Simulation summary

[HSE06-D3//r²SCAN+rVV10] bare Ge(111)-(2×2) with adatoms and rest atoms, with adsorbed BCl3, coverage 0.60 per nm², reacted: split into BCl2 (on Ge) and Cl (on Ge), 1 B-Cl bond opened (remark: the same calculation in r2SCAN+rVV10 missed its lab check; other products may be lower): adsorption energy with surface reaction, referenced to the gas-phase molecule (exothermic negative) = -1.34 eV
[rev-vdW-DF2//r²SCAN+rVV10] F2 on hydroxylated bixbyite In2O3(111) with 3.4 bridging OH per nm², coverage 0.56 per nm², reacted: split into 2 × F (on In), 1 F-F bond opened (remark: not checked against measurements; other products may be lower): adsorption energy with surface reaction, referenced to the gas-phase molecule (exothermic negative) = -3.38 eV
[HSE06-D3//r²SCAN+rVV10] CF2 on GaN(10-10) with every top Ga capped by one OH and every top N capped by one H, coverage 1.01 per nm², reacted: CHOF2 (with OH from the surface, on Ga) (remark: not checked against measurements; other products may be lower): adsorption energy with surface reaction, referenced to the gas-phase molecule (exothermic negative) = -2.22 eV
[RPBE-D3//r²SCAN+rVV10] Zr(NMe2)4 adsorbed on β-Si3N4(0001) with 6.0 OH and 6.0 NH per nm², coverage 0.67 per nm², reacted: ZrC8H25N4 (with H from the surface, on O) (remark: not checked against measurements; the surface is metastable, as it has a lower form; other products may be lower): adsorption energy with surface reaction, referenced to the gas-phase molecule (exothermic negative) = -1.89 eV